Simulation summary

With r2SCAN, we obtain for Co1 O2 Sn1 (No. 194) (fixed CrSnO2 cell) a density of electronic states g(E) within roughly 0.2 eV on either side of the Fermi level of 0.130 states/eV per atom.
Calculations on C2 Hf3 N1 (No. 164) with PBEsol yield a density of electronic states g(E) within roughly 0.2 eV on either side of the Fermi level of 0.160 states/eV per atom, a Voigt–Reuss–Hill shear modulus of 200.8 GPa, a Young's modulus (Voigt–Reuss–Hill average) of 478.5 GPa, a c12 of 123.6 GPa, a c13 of 131.8 GPa and a c33 of 503.9 GPa.
With optPBE-vdW, we obtain for C3 Ta2 Ti2 (No. 160) a density of electronic states g(E) within roughly 0.2 eV on either side of the Fermi level of 0.478 states/eV per atom.
With MS-PBEl, we obtain for D1a WNi4 (+2.4% uniaxial strain parallel to [110]) a density of electronic states g(E) within roughly 0.2 eV on either side of the Fermi level of 0.896 states/eV per atom.
Calculations on α-VIr (Cmmm) with AM05 yield a density of electronic states g(E) within roughly 0.2 eV on either side of the Fermi level of 0.682 states/eV per atom and an average electron speed at the Fermi level of 2.784 10⁵ m/s.
Calculations on C11b Cr2Al (No. 139) (+2% uniaxial strain parallel to [100]) with SCAN yield a density of electronic states g(E) within roughly 0.2 eV on either side of the Fermi level of 0.737 states/eV per atom, an average electron speed at the Fermi level of 3.171 10⁵ m/s, a ΔE vs. the undeformed cell of 4.796 meV atom⁻¹ and a uniaxial stress (+ tensile, − compressive) of 5.940 GPa.
With revTPSS, we obtain for Ga3AlN2Sb2 (Cmm2) a density of electronic states g(E) within roughly 0.2 eV on either side of the Fermi level of 0.269 states/eV per atom.
With HSEsol, we obtain for CrB-type YGe (Cmcm) (-0.8% biaxial strain in the (001) plane) a density of electronic states g(E) within roughly 0.2 eV on either side of the Fermi level of 0.393 states/eV per atom, an average electron speed at the Fermi level of 5.751 10⁵ m/s, a ΔE vs. the undeformed cell of 1.758 meV atom⁻¹ and an average in-plane stress (σxx + σyy)/2 (tensile > 0) of -1.684 GPa.
With optPBE-vdW, we obtain for YVCu2Te4 (P2/m) a density of electronic states g(E) within roughly 0.2 eV on either side of the Fermi level of 0.603 states/eV per atom, a spin polarization near the Fermi level of 80.69 % and a maximum local spin moment of 2.202 Bohr magnetons.
With HSE06, we obtain for Ca2IrRhN2 (Pmmm) (on the lattice of Sr2IrRhN2) a density of electronic states g(E) within roughly 0.2 eV on either side of the Fermi level of 0.258 states/eV per atom.
Calculations on Au1 Ir1 Zn1 Zr1 (No. 119) with PBEsol yield a density of electronic states g(E) within roughly 0.2 eV on either side of the Fermi level of 0.355 states/eV per atom, an average electron speed at the Fermi level of 2.546 10⁵ m/s, a Voigt–Reuss–Hill shear modulus of 50.86 GPa, a Young's modulus (Voigt–Reuss–Hill average) of 140.0 GPa, a c11 of 210.9 GPa and a c12 of 183.9 GPa.
Calculations on ordered Hf0.25Zr0.25Ti0.5N (No. 25) with SCAN yield a density of electronic states g(E) within roughly 0.2 eV on either side of the Fermi level of 0.274 states/eV per atom.
With HSE06, we obtain for As1 Ga4 N3 (No. 156) (-3% uniaxial strain parallel to [1-100]) a density of electronic states g(E) within roughly 0.2 eV on either side of the Fermi level of 0.042 states/eV per atom, a ΔE vs. the undeformed cell of 8.900 meV atom⁻¹ and a uniaxial stress (+ tensile, − compressive) of -6.886 GPa.
With r2SCAN+rVV10, we obtain for Co1 Cu1 Zr4 (No. 65) a density of electronic states g(E) within roughly 0.2 eV on either side of the Fermi level of 0.646 states/eV per atom.
With LDA, we obtain for rock-salt ThN (Fm-3m) a density of electronic states g(E) within roughly 0.2 eV on either side of the Fermi level of 0.495 states/eV per atom and an average electron speed at the Fermi level of 6.996 10⁵ m/s.
Calculations on Al1 In1 Mn1 (No. 131) with HSE06 (remark: not the ground state) yield a density of electronic states g(E) within roughly 0.2 eV on either side of the Fermi level of 0.420 states/eV per atom, a spin polarization near the Fermi level of -12.49 % and a maximum local spin moment of 3.969 Bohr magnetons.